Relaxed structures from a DFT study of interstitial Li at the threading screw (c-type) dislocation in AlN (P63mc)

They can include metastable forms and reference structures, such as a clean host or a free molecule. Learned potentials proposed many of the starting structures, and made any amorphous part.

The host after the guest has left (336 Al and 336 N atoms), relaxed in r2SCAN:
672
Lattice="17.0646 -18.8737 2.4891 20.2065 18.8737 -2.4891 0 0 9.9566" pbc="T T T"
N 14.261 11.665 -1.537
N 26.64 11.698 -1.429
N 17.365 11.68 -1.276
N 20.453 11.693 -1.181
N 23.547 11.702 -1.235
N 15.81 14.351 -1.195
Al 14.233 9.872 -0.976
N 18.895 14.406 -1.034
N 21.997 14.407 -1.018
Al 26.666 9.894 -0.899
Al 15.812 7.213 -0.812
Al 25.11 7.202 -0.805
Al 18.913 7.181 -0.656
Al 22.018 7.181 -0.657
Al 17.355 9.879 -0.735
Al 23.558 9.893 -0.706
Al 15.788 12.544 -0.742
Al 25.114 12.585 -0.675
N 20.435 17.106 -0.738
Al 17.366 4.496 -0.574
Al 20.457 9.882 -0.647
Al 18.897 12.58 -0.575
Al 22.004 12.585 -0.554
Al 20.474 4.482 -0.515
Al 17.33 15.266 -0.408
Al 20.445 15.275 -0.336
N 34.342 1.809 -0.186
N 4.91 4.498 -0.087
Al 1.792 0.883 0.128
Al 4.893 0.882 0.113
N 7.982 4.608 0.113
Al 14.121 -0.918 0.186
Al 35.945 0.882 0.196
N 9.339 2.07 0.18
N 32.843 4.519 0.226
N 27.844 -2.189 0.347
Al 7.942 0.928 0.262
N 31.114 1.775 0.256
Al 32.796 0.868 0.39
N 9.601 7.203 0.423
Al 15.769 -3.575 0.479
Al 25.023 -3.62 0.497
Al 6.453 3.591 0.5
N 11.066 -4.487 0.595
N 11.165 4.499 0.599
N 29.739 4.565 0.621
N 11.155 9.909 0.585
Al 29.616 -1.501 0.714
Al 11.073 1.502 0.673
N 29.763 -4.557 0.807
Al 12.667 -3.516 0.817
Al 7.98 6.342 0.826
N 12.713 7.208 0.781
N 28.187 7.227 0.828
Al 26.559 -6.409 0.945
N 28.127 1.918 0.902
Al 31.321 3.616 0.936
Al 9.453 3.765 0.896
N 14.251 9.918 0.925
Al 28.042 -3.931 0.971
N 12.884 1.96 1.036
N 26.585 4.562 0.994
N 26.627 9.898 1.001
N 7.975 -4.473 1.055
N 14.293 4.554 1.097
N 15.822 7.215 1.089
N 25.068 7.222 1.091
N 15.793 12.621 1.149
Al 11.132 -6.27 1.171
N 31.358 -1.897 1.232
N 9.56 -1.728 1.227
Al 11.123 6.298 1.184
Al 29.789 6.344 1.241
N 18.909 7.182 1.244
N 21.996 7.19 1.246
N 17.359 9.905 1.163
N 23.532 9.911 1.194
N 25.083 12.607 1.227
Al 9.573 -8.972 1.3
N 17.36 4.472 1.326
N 23.542 4.492 1.292
N 20.448 9.898 1.254
N 18.897 12.61 1.324
N 21.988 12.609 1.345
Al 29.734 -6.337 1.378
N 4.895 -4.467 1.356
N 25.067 1.834 1.398
Al 28.194 3.728 1.398
N 20.458 4.468 1.388
Al 12.671 8.999 1.353
Al 28.22 9.01 1.436
Al 8.014 -6.288 1.543
Al 9.563 -3.609 1.512
N 6.424 -1.769 1.54
Al 29.631 1.128 1.533
Al 14.207 11.711 1.538
N 17.339 15.318 1.484
N 15.785 1.748 1.561
N 18.897 1.763 1.629
N 22.004 1.763 1.596
Al 12.716 3.679 1.561
Al 14.244 6.341 1.585
Al 26.65 6.343 1.566
Al 15.787 9.008 1.649
N 20.438 15.305 1.562
N 3.341 -1.767 1.697
N 34.364 -1.755 1.748
Al 25.098 9.003 1.687
Al 26.649 11.666 1.655
Al 31.299 -3.631 1.773
N 26.202 -0.769 1.827
Al 25.114 3.631 1.843
Al 17.346 6.292 1.807
Al 23.558 6.296 1.802
Al 18.897 8.984 1.808
Al 22.002 8.987 1.82
Al 17.333 11.691 1.798
Al 23.549 11.691 1.844
Al 15.742 14.411 1.845
Al 6.464 -3.604 1.923
N 20.394 -0.934 1.927
N 23.426 -0.947 1.896
Al 26.655 1.02 1.914
Al 15.79 3.604 1.903
Al 20.457 6.282 1.882
Al 20.444 11.684 1.895
N 17.297 -0.932 1.964
N 1.787 0.922 2.028
N 4.895 0.93 2.019
Al 18.905 3.593 2.039
Al 22.018 3.587 2.015
Al 18.878 14.381 2.045
Al 3.351 -3.599 2.099
N 14.096 -0.973 2.106
N 7.947 0.945 2.128
N 35.938 0.928 2.091
Al 21.995 14.38 2.059
N 18.865 -3.619 2.234
N 21.97 -3.63 2.243
Al 27.641 -1.793 2.185
Al 7.878 -0.883 2.234
Al 10.667 -0.707 2.206
N 29.055 -0.623 2.163
Al 14.155 0.946 2.175
Al 23.574 0.892 2.221
Al 17.336 0.908 2.308
Al 20.457 0.899 2.309
N 32.773 0.944 2.291
Al 20.439 17.071 2.332
N 18.862 -14.383 2.357
N 20.423 -6.31 2.427
N 15.752 -3.615 2.374
N 25.079 -3.617 2.373
Al 32.735 -0.962 2.42
Al 1.79 -0.911 2.417
Al 4.888 -0.911 2.358
Al 35.939 -0.91 2.449
N 10.982 1.008 2.437
N 6.472 3.617 2.405
N 15.742 -14.377 2.457
N 17.314 -11.691 2.528
N 20.423 -11.69 2.499
N 18.871 -8.998 2.521
N 17.317 -6.302 2.481
N 23.538 -6.318 2.529
N 23.522 -11.658 2.622
N 15.768 -8.998 2.631
N 21.977 -8.994 2.559
Al 18.86 -1.786 2.632
Al 21.938 -1.79 2.635
N 14.206 -11.668 2.699
N 14.211 -6.328 2.682
N 12.638 -3.67 2.722
Al 15.743 -1.765 2.711
Al 3.345 1.777 2.704
N 8.026 6.319 2.725
N 25.1 -9.001 2.757
N 26.641 -6.293 2.839
Al 24.93 -1.753 2.765
Al 6.433 1.782 2.793
N 9.557 3.695 2.755
N 31.346 3.75 2.818
Al 17.313 -15.297 2.911
Al 20.417 -15.3 2.881
N 12.652 -8.972 2.878
Al 20.42 -4.489 2.89
N 28.106 -3.499 2.86
Al 34.395 1.768 2.863
N 9.607 8.977 2.91
N 11.097 -11.646 2.98
Al 17.326 -4.48 2.951
Al 23.52 -4.487 2.975
Al 4.904 4.476 2.988
Al 14.211 -15.292 3.086
Al 18.872 -12.602 3.051
Al 21.967 -12.596 3.098
Al 17.33 -9.9 3.149
Al 20.421 -9.897 3.115
Al 18.876 -7.191 3.064
Al 21.967 -7.189 3.095
N 11.086 -6.286 3.072
Al 9.499 1.849 3.061
N 11.165 6.275 3.084
N 29.77 6.391 3.136
Al 15.773 -12.593 3.152
Al 23.509 -9.881 3.238
N 9.537 -8.967 3.198
Al 15.79 -7.199 3.187
Al 14.244 -4.527 3.166
Al 7.978 4.515 3.243
Al 14.232 -9.879 3.325
Al 25.056 -7.198 3.298
N 29.752 -6.201 3.276
Al 26.566 -4.459 3.31
Al 12.728 -1.948 3.308
N 29.656 1.549 3.342
N 28.133 3.949 3.275
Al 32.927 4.569 3.294
N 12.711 8.973 3.252
N 28.194 9.029 3.335
Al 12.678 -12.564 3.386
N 7.953 -6.315 3.444
N 9.419 -3.714 3.381
Al 31.405 1.998 3.377
N 14.255 11.69 3.432
Al 26.633 -9.88 3.502
Al 12.683 -7.183 3.47
N 12.685 3.528 3.458
N 14.259 6.273 3.479
N 26.604 6.396 3.466
Al 9.568 7.181 3.492
N 15.809 8.981 3.546
Al 11.131 -9.864 3.609
Al 28.171 -7.167 3.645
N 25.075 9.021 3.587
N 26.632 11.691 3.556
Al 11.102 -4.497 3.661
N 31.28 -3.425 3.695
N 26.927 1.015 3.724
Al 11.084 4.491 3.696
Al 29.817 4.612 3.684
N 17.359 6.266 3.706
N 23.551 6.266 3.708
N 18.91 8.969 3.708
N 22 8.979 3.723
Al 11.122 9.877 3.663
N 17.368 11.673 3.694
N 23.542 11.71 3.745
N 15.835 14.362 3.731
Al 9.567 -7.188 3.826
N 6.42 -3.57 3.833
N 10.96 -1.368 3.798
Al 28.73 0.002 3.832
N 15.805 3.563 3.794
N 25.137 3.557 3.755
N 20.459 6.261 3.782
N 20.454 11.69 3.797
Al 29.652 -4.371 3.871
N 18.91 3.567 3.938
N 22.02 3.551 3.915
Al 12.67 7.183 3.869
Al 28.222 7.24 3.9
N 18.906 14.395 3.947
N 3.329 -3.568 3.999
Al 28.123 2.334 4.046
Al 14.226 9.881 3.998
N 22.004 14.408 3.961
N 7.895 -0.865 4.08
N 23.635 0.843 4.123
N 14.152 0.869 4.09
Al 26.614 4.651 4.121
Al 26.658 9.895 4.084
Al 7.964 -4.584 4.172
Al 9.284 -2.047 4.21
N 17.338 0.877 4.202
N 20.475 0.873 4.209
Al 14.219 4.485 4.151
Al 15.789 7.185 4.164
Al 25.085 7.239 4.182
Al 17.349 9.869 4.238
Al 15.799 12.552 4.211
N 20.473 17.107 4.234
N 1.783 -0.879 4.315
N 4.871 -0.877 4.257
N 35.947 -0.868 4.34
N 32.796 -0.842 4.345
Al 12.499 1.771 4.257
Al 18.904 7.173 4.32
Al 22.011 7.177 4.325
Al 20.452 9.878 4.331
Al 23.548 9.904 4.275
Al 25.113 12.59 4.304
Al 4.895 -4.497 4.435
Al 17.342 4.485 4.401
Al 23.589 4.463 4.374
Al 18.899 12.572 4.403
Al 22.002 12.587 4.424
N 18.895 -1.815 4.531
N 21.99 -1.822 4.535
Al 25.284 1.684 4.481
Al 20.473 4.474 4.464
N 25.055 -1.932 4.592
N 15.812 -1.82 4.605
N 3.366 1.803 4.604
Al 15.74 1.801 4.583
Al 17.351 15.266 4.557
Al 20.456 15.275 4.636
Al 6.427 -1.806 4.678
N 6.508 1.803 4.693
Al 18.91 1.796 4.696
Al 22.075 1.769 4.66
N 17.31 -15.267 4.81
N 20.422 -15.269 4.781
N 17.333 -4.508 4.849
N 20.439 -4.514 4.788
Al 3.34 -1.806 4.782
Al 34.377 -1.793 4.782
Al 31.219 -1.688 4.822
N 34.413 1.827 4.764
N 23.557 -4.558 4.873
N 9.692 1.85 4.918
N 4.931 4.485 4.89
N 14.202 -15.259 4.982
N 18.873 -12.587 4.951
N 21.982 -12.582 4.998
N 17.326 -9.9 5.049
N 20.429 -9.898 5.015
N 18.879 -7.204 4.964
N 21.985 -7.213 4.995
Al 17.361 -0.883 5.037
Al 20.456 -0.891 5.013
Al 23.61 -0.939 5.021
N 15.763 -12.576 5.052
N 23.538 -9.893 5.136
N 15.788 -7.222 5.086
N 14.27 -4.603 5.061
N 12.918 -2.061 5.139
Al 1.808 0.883 5.107
Al 4.926 0.878 5.102
N 8.056 4.503 5.133
Al 17.302 -17.095 5.226
N 14.216 -9.865 5.224
N 25.103 -7.227 5.192
N 26.711 -4.536 5.205
Al 14.319 -0.921 5.213
Al 8.122 0.92 5.192
Al 35.975 0.886 5.175
N 31.438 2 5.231
N 32.889 4.585 5.197
N 12.672 -12.514 5.281
Al 18.896 -3.581 5.312
Al 22 -3.593 5.308
N 29.67 -0.627 5.286
Al 18.872 -14.4 5.435
N 12.654 -7.183 5.371
Al 15.8 -3.589 5.44
Al 32.906 0.925 5.383
N 9.611 7.173 5.39
Al 15.777 -14.393 5.534
N 11.105 -9.845 5.508
N 28.233 -7.202 5.54
Al 20.432 -6.287 5.505
Al 25.074 -3.575 5.458
Al 6.475 3.571 5.493
Al 17.333 -11.697 5.606
Al 20.422 -11.698 5.577
Al 18.881 -8.991 5.599
Al 21.968 -8.994 5.64
Al 17.343 -6.284 5.556
Al 23.521 -6.306 5.618
N 11.091 -4.483 5.56
Al 11.188 -1.488 5.646
N 11.186 4.49 5.589
N 29.759 4.548 5.599
N 11.156 9.85 5.562
Al 23.51 -11.686 5.708
Al 15.8 -8.994 5.713
N 9.539 -7.174 5.726
Al 14.249 -11.656 5.777
Al 25.073 -9.013 5.832
Al 14.274 -6.333 5.776
N 29.756 -4.418 5.787
Al 12.805 -3.757 5.849
Al 29.822 1.272 5.84
Al 9.582 3.521 5.814
Al 8.015 6.278 5.796
N 12.713 7.176 5.767
N 28.192 7.23 5.802
Al 26.61 -6.334 5.898
N 28.119 1.965 5.875
N 14.268 9.86 5.898
Al 12.69 -8.968 5.958
N 9.376 -1.946 6.021
Al 31.397 3.708 5.959
N 14.285 4.48 6.034
N 26.632 4.554 6.02
N 26.641 9.915 5.983
Al 11.151 -11.628 6.067
Al 11.133 -6.282 6.136
N 7.964 -4.535 6.076
N 15.824 7.178 6.06
N 25.081 7.218 6.08
N 17.377 9.863 6.138
N 15.847 12.519 6.114
Al 28.077 -3.743 6.189
N 12.705 1.74 6.192
Al 11.119 6.27 6.174
Al 29.785 6.335 6.211
N 18.921 7.166 6.222
N 22.013 7.172 6.226
N 20.46 9.886 6.232
N 23.541 9.911 6.174
N 25.097 12.616 6.203
Al 9.578 -8.966 6.276
Al 29.729 -6.288 6.327
N 4.896 -4.46 6.335
N 23.586 4.438 6.272
N 17.369 4.467 6.305
Al 12.678 8.965 6.33
N 18.914 12.59 6.305
N 22.001 12.607 6.324
N 25.228 1.631 6.398
N 20.48 4.453 6.367
Al 28.228 9.014 6.414
Al 8.009 -6.326 6.546
Al 9.544 -3.666 6.536
N 15.84 1.772 6.487
Al 12.695 3.617 6.491
Al 28.216 3.688 6.483
Al 14.243 6.29 6.54
Al 14.246 11.632 6.512
N 17.362 15.287 6.467
N 20.458 15.302 6.536
N 6.476 -1.739 6.574
N 22.065 1.73 6.569
N 18.931 1.759 6.599
Al 26.663 6.34 6.561
Al 15.798 8.97 6.622
Al 26.674 11.697 6.633
N 3.364 -1.762 6.682
N 31.545 -1.828 6.689
N 34.489 -1.768 6.679
Al 25.11 9.007 6.669
Al 31.358 -3.665 6.783
Al 25.168 3.517 6.782
Al 17.355 6.282 6.785
Al 23.579 6.263 6.775
Al 18.913 8.964 6.787
Al 22.015 8.976 6.797
Al 17.368 11.637 6.779
Al 23.564 11.693 6.822
Al 6.472 -3.598 6.903
N 23.619 -0.994 6.922
N 17.358 -0.933 6.941
N 20.465 -0.94 6.912
Al 26.784 0.626 6.931
Al 15.801 3.604 6.88
Al 20.47 6.27 6.859
Al 20.461 11.674 6.874
Al 15.848 14.252 6.86
N 1.808 0.924 7.008
N 4.936 0.932 6.997
Al 18.92 3.587 7.013
Al 22.043 3.563 6.989
Al 18.909 14.366 7.02
Al 22.014 14.379 7.037
N 17.309 -17.065 7.127
Al 3.359 -3.595 7.081
N 14.313 -0.936 7.077
N 35.963 0.93 7.08
N 8.146 0.979 7.114
N 18.889 -3.62 7.212
N 22.002 -3.648 7.209
N 27.011 -1.319 7.216
Al 8.111 -0.943 7.179
Al 30.073 -0.776 7.191
Al 11.583 0.732 7.171
Al 23.628 0.848 7.217
Al 14.382 0.89 7.188
N 18.874 -14.384 7.336
N 15.78 -3.618 7.345
Al 4.929 -0.908 7.34
Al 17.382 0.907 7.28
Al 20.491 0.893 7.285
N 32.872 0.945 7.267
Al 20.47 17.064 7.319
N 15.761 -14.366 7.435
N 20.431 -6.316 7.406
N 25.124 -3.753 7.365
N 11.284 -0.983 7.401
Al 1.818 -0.909 7.397
Al 33.023 -0.891 7.42
Al 36.006 -0.911 7.431
N 6.49 3.613 7.389
N 17.322 -11.688 7.506
N 20.431 -11.699 7.478
N 18.876 -9.001 7.5
N 21.981 -9.015 7.539
N 23.536 -6.355 7.516
N 17.327 -6.304 7.457
N 23.541 -11.702 7.603
N 15.775 -8.99 7.612
Al 25.19 -1.899 7.61
Al 18.908 -1.788 7.612
Al 22.021 -1.811 7.59
N 14.222 -11.646 7.677
N 25.094 -9.049 7.726
N 14.228 -6.314 7.676
N 12.699 -3.685 7.708
Al 15.824 -1.782 7.731
N 29.777 1.002 7.704
Al 3.369 1.778 7.679
Al 6.501 1.764 7.729
N 9.61 3.678 7.72
N 8.035 6.325 7.688
N 26.64 -6.422 7.786
Al 17.325 -15.296 7.889
Al 20.429 -15.303 7.858
N 12.655 -8.963 7.858
Al 17.343 -4.484 7.925
Al 20.437 -4.492 7.865
Al 34.42 1.79 7.866
N 31.32 3.641 7.857
Al 18.877 -12.604 8.03
N 11.105 -11.636 7.969
Al 18.88 -7.193 8.043
N 11.091 -6.261 8.037
Al 23.521 -4.526 7.952
N 28.218 -3.89 8.012
Al 12.762 -1.84 8.011
Al 4.913 4.468 7.97
Al 14.23 -15.276 8.055
Al 15.78 -12.586 8.13
Al 21.974 -12.612 8.079
Al 17.334 -9.898 8.13
Al 20.421 -9.906 8.095
Al 21.963 -7.21 8.076
N 11.165 6.292 8.076
N 29.747 6.315 8.11
Al 23.51 -9.918 8.214
N 9.543 -8.95 8.178
Al 15.8 -7.195 8.175
N 29.791 -6.369 8.225
Al 14.275 -4.511 8.193
Al 8.004 4.526 8.173
N 12.712 8.977 8.231
Al 14.238 -9.866 8.308
Al 25.045 -7.262 8.269
Al 26.543 -4.66 8.315
Al 31.299 1.81 8.256
Al 9.521 1.953 8.302
Al 32.904 4.515 8.292
N 28.196 9.005 8.313
Al 12.7 -12.534 8.373
Al 12.686 -7.173 8.444
N 7.995 -6.258 8.441
N 9.575 -3.511 8.434
N 28.197 3.597 8.358
N 12.832 3.725 8.36
N 14.297 6.327 8.441
Al 26.628 -9.918 8.477
Al 28.152 -2.131 8.462
N 26.643 6.306 8.452
Al 9.566 7.181 8.477
N 15.822 8.992 8.524
Al 11.131 -9.856 8.593
Al 28.178 -7.242 8.62
N 31.42 -3.813 8.632
N 25.092 8.999 8.565
Al 11.117 9.864 8.641
Al 11.176 -4.481 8.658
N 25.103 3.542 8.68
Al 11.151 4.502 8.655
Al 29.79 4.528 8.691
N 17.371 6.275 8.688
N 23.555 6.264 8.675
N 18.915 8.974 8.689
N 22.005 8.98 8.698
Al 9.585 -7.171 8.817
N 6.454 -3.555 8.794
N 11.29 1.381 8.774
N 15.831 3.576 8.79
N 20.465 6.265 8.76
Al 12.685 7.194 8.836
Al 29.787 -4.631 8.88
N 29.836 -1.451 8.861
N 26.66 0.781 8.878
N 18.921 3.567 8.913
N 22.015 3.553 8.89
Al 28.224 7.211 8.886
N 3.35 -3.568 8.979
N 14.353 0.872 9.036
Al 28.293 1.781 8.956
Al 8.047 -4.476 9.13
N 8.117 -0.862 9.094
N 23.567 0.842 9.117
Al 26.656 4.513 9.068
Al 14.294 4.589 9.149
Al 9.786 -1.76 9.25
N 4.929 -0.875 9.233
N 17.378 0.875 9.18
N 20.465 0.867 9.185
Al 12.97 2.054 9.18
Al 31.543 -2.061 9.302
N 1.809 -0.88 9.296
N 32.952 -0.871 9.274
N 35.983 -0.881 9.333
Al 23.583 4.479 9.342
Al 4.927 -4.486 9.41
N 24.978 -1.932 9.487
N 18.854 -1.82 9.51
N 21.94 -1.849 9.48
Al 25.147 1.799 9.461
Al 6.535 -1.798 9.593
N 15.727 -1.807 9.632
N 3.342 1.806 9.578
N 6.436 1.821 9.625
Al 15.832 1.807 9.621
Al 18.922 1.8 9.684
Al 22.033 1.785 9.652
N 17.315 -15.264 9.789
N 20.43 -15.268 9.758
N 17.3 -4.503 9.827
N 20.412 -4.518 9.765
Al 3.379 -1.805 9.753
Al 34.441 -1.818 9.806
N 18.87 -12.585 9.93
N 18.863 -7.202 9.943
N 23.51 -4.554 9.852
N 12.544 -1.846 9.869
Al 26.403 -0.896 9.939
N 14.206 -15.256 9.956
N 15.759 -12.574 10.03
N 21.982 -12.59 9.978
N 17.315 -9.893 10.029
N 20.421 -9.9 9.995
N 21.967 -7.218 9.974
Al 17.314 -0.882 10.026
Al 20.419 -0.898 9.984
Al 23.485 -0.929 9.961
N 23.524 -9.908 10.111
N 15.758 -7.197 10.072
N 14.186 -4.507 10.084
Al 17.32 -17.09 10.206
N 14.203 -9.873 10.206
N 25.062 -7.277 10.166
N 26.54 -4.705 10.177
N 12.656 -12.554 10.272
N 12.635 -7.182 10.341
Al 18.869 -3.583 10.291
Al 21.96 -3.597 10.297
Al 18.876 -14.399 10.413
N 26.661 -9.906 10.38
Al 15.776 -14.388 10.512
N 11.094 -9.866 10.489
N 28.211 -7.225 10.528
Al 17.326 -6.279 10.539
Al 20.416 -6.289 10.484
Al 17.328 -11.693 10.584
Al 20.421 -11.7 10.555
Al 18.873 -8.99 10.578
Al 21.962 -8.997 10.617
Al 23.505 -6.313 10.589
Al 23.511 -11.694 10.68
Al 15.783 -8.984 10.691
N 9.541 -7.174 10.713
Al 14.229 -6.284 10.748
Al 14.235 -11.67 10.758
Al 25.054 -9.036 10.814
Al 12.679 -8.97 10.936
Al 11.128 -11.662 11.04
N 17.287 -17.067 12.107
